## adsorbate-free Ir (111) facet, Ta atom (bonded to 4 N, and to Ir of the surface) of intact adsorbed Ta(NtBu)(NEt2)3, adsorbed at an areal density of 0.63/nm²
RPBE ΔSCF on r2SCAN+rVV10 geometries results
remark: not checked against measurements; less sure for a transition metal in a compound
core-level Ta 4f7/2 binding-energy shift (relative to Ta bonded to 4 N in gaseous Ta(NtBu)(NEt2)3, after adding the adsorbate-free surface's work function): 0.56 eV

## bare θ-TaN(0001), ending in Ta, surface Ta atom (bonded to H and 3 N, and to S of the adsorbate; level with the adsorbate-free surface's top heavy atom) beside reacted EtSH (split into C2H5 (on Ta), S (on Ta) and H (on Ta)), adsorbed at an areal density of 1.12/nm²
r2SCAN ΔSCF on r2SCAN+rVV10 geometries results
remark: its lab check passed, but had no case like this; the surface is metastable, as it has a lower form; other products may be lower
binding energy offset of the tantalum 4f7/2 photoemission peak from the substrate's own peak: -0.64 eV
Ta 4f7/2 initial-state shift vs. the substrate line: -0.25 eV
final-state component of the Ta 4f7/2 CLS (referenced to the substrate line): -0.39 eV

## fluorinated wurtzite ZnO(10-10), with 11.9 F per nm², Ta atom (in Cl4Ta; bonded to 4 Cl, and to O and F of the surface) of reacted TaCl5 (split into Cl4Ta (on F, O and Zn) and Cl (on Zn)), coverage 0.75 per nm²
HSE06 ΔSCF on r2SCAN+rVV10 geometries results
remark: not checked against measurements; the surface is metastable, as it has a lower form; other products may be lower; less sure, as electrons probably drifted into a level that the hole pulls down; functionals disagree widely; less sure for a transition metal in a compound
tantalum 4f7/2 core-electron binding energy shift (ΔCEBE) from Ta bonded to 5 Cl in gaseous TaCl5: 0.32 eV